[r2SCAN meta-GGA] amorphous In-Ga-Zn-O (In:Ga:Zn = 1:3:6), 12 O atoms (those within 4 Å of the defect) at an O vacancy holding one H (charge +1; as H on metal; the missing O was bonded to 2 Ga and 2 Zn; nearest metals Zn at 1.8 Å, Ga at 1.9 Å, Ga at 2.4 Å, Zn at 2.4 Å and Ga at 3.5 Å) (remark: not checked against measurements; a learned potential made the glass; without the cell's charged background, about 0.2 eV higher per unit of positive charge): average O 1s XPS binding-energy shift (initial-state approximation, referenced to the same atoms without the defect) = 0.07 eV
[r²SCAN+rVV10] Ge(100)-(2×1) slab fully H-capped at the dimers, one H per dimer atom, etch step I(g) → I (on its neighbour Ge), with the surface's Ge-Ge (the named bond) parted, and Ge-H formed (the first reaction of I• near the Ge-Ge dimer bond of (*Ge)2(*GeH)GeI), surface unit cell of 1.28 nm² (remark: not checked against measurements; its electronic state is in doubt; without the halogen atom's spin-orbit coupling): reaction energy referenced to the separated reactants = -1.16 eV
[HSE06 on r²SCAN geometries] amorphous InZnO_x (In/Zn = 2/1), O atom (bonded to 2 In and 1 Zn; to 3 In and 1 Zn without the defect; 2.86 Å from the defect) at interstitial H (charge -1; as H on metal; nearest metals In at 1.8 Å, In at 1.9 Å, Zn at 2.9 Å, In at 3.0 Å and In at 3.2 Å) (remark: such values missed their lab check; a learned potential made the glass; usually not the lowest form at this charge): oxygen-17 quadrupolar coupling C_Q = 3.84 MHz
[harmonic transition-state theory on r²SCAN+rVV10//rev-vdW-DF2] reaction N2H4* → 2 NH2* on Ru(0001) precovered with 1.3 dmpd per nm², 1.59 nm² cell, dmpd: 2,4-dimethylpentadienyl (remark: the same calculation in rev-vdW-DF2 missed its lab check on clean surfaces' barriers): base-10 logarithm of the forward reaction rate constant in s⁻¹ at 200 °C = 10.1, base-10 logarithm of the forward reaction rate constant in s⁻¹ at 300 °C = 10.7, base-10 logarithm of the forward reaction rate constant in s⁻¹ at 400 °C = 11.1, log₁₀(k_−1/s⁻¹), reverse step, per site with θ = 1 for each reacting adsorbate, T = 300 °C = -6.5
[PBEsol + harmonic transition-state theory on rescaled r²SCAN geometries and vibrations] HfB2 (P6/mmm), O diffusing interstitially, slowest diffusion direction, parallel to the (001) plane (remark: not checked against measurements; most of the impurity would be trapped at vacancies, so a measured diffusivity would be lower): base-10 logarithm of the diffusivity D (m²/s) at 100 °C = -19.9, base-10 logarithm of the diffusivity D (m²/s) at 400 °C = -14.0, base-10 logarithm of the diffusivity D (m²/s) at 800 °C = -11.3, diffusion activation energy Q (from the slope of the Arrhenius plot at 400 °C) = 0.98 eV, log10 D0 (D0 in m²/s, T = 400 °C) = -6.7
[DFT (PBEsol)] uncovered (110) face of molybdenum, band of the bend of SiH bonded to four Mo (the higher in wavenumber of 2 such; one mode per cell) at the reacting site after the step SiH3* → SiH2* + H* (earlier: SiH4 dissociates at its bond to H), 1.1 nm² supercell (remark: not checked against measurements; the product may have lower forms): out-of-plane IR intensity per cell = 2.5 km/mol
[binary-encounter-Bethe (BEB) theory on Hartree-Fock orbitals with an ωB97M-V threshold] gaseous YCl3(NMe3), name: trichloro(trimethylamine)yttrium (remark: not checked against measurements): total electron-impact ionization cross section at the peak = 22.6 Å², electron impact energy at maximum σ_ion = 74 eV
[r2SCAN meta-GGA] monoclinic ZrO2, Pd_Zr, μ_tot(q = -2) = 0 μB, μ_tot(q = -3) = 1 μB (remark: such energies were too low in their lab check): vertical excitation energy from the defect level to the CBM, initial charge state -3 = 1.78 eV